{"formula": "Hf2Pt3S7Se3", "case": "neutral Se vacancy (site 1 of 3) in a sheet, 30-atom cell", "xc": "PBEsol", "remark": "doubtful", "electron affinity χ [eV]": 4.77}
{"formula": "Co5NiRh (11-20) surface", "sg": "#160", "case": "6.3-Å-thick slab", "xc": "N12", "density of states within about 0.2 eV of the Fermi energy [states/eV per atom]": 1.329, "spin polarisation in the vicinity of the Fermi level [%]": -53.65, "largest atomic spin magnetic moment [μ_B]": 1.815}
{"formula": "Ag2MnI4", "sg": "P-42m", "case": "Cu substituting for Mn, 1 in 4", "xc": "optPBE-vdW", "computed highest occupied to lowest unoccupied eigenvalue gap [eV]": 0.000}
{"formula": "BiHf9Si5", "sg": "#65", "case": "near configuration", "xc": "HSE06", "remark": "doubtful: it includes the strain energy of another functional's geometry", "defect pairing energy (negative when pairing is favourable) [eV]": 0.204}
{"formula": "AgAl3CoNi", "sg": "#139", "xc": "AM05", "mean atomic volume [Å3/atom]": 12.9}
{"formula": "SrCa2Zn2", "sg": "P4/mbm", "xc": "revTPSS", "density of states within about 0.4 eV of the Fermi energy [states/eV per atom]": 0.771}
{"formula": "dittmarite-type CoH2KO5P", "case": "neutral V(K), 40-atom supercell", "xc": "r²SCAN+rVV10", "net μ_spin per cell [μ_B]": 13, "largest atomic spin magnetic moment [μ_B]": 2.796}
{"formula": "disodium peroxide (NaO)", "sg": "#71", "case": "(010) surface, 19.4-Å-thick slab", "xc": "HSE06", "mean nearest-neighbour distance [Å]": 1.898, "slab thickness between the outermost nuclei [Å]": 18.17, "smallest interatomic separation [Å]": 1.493}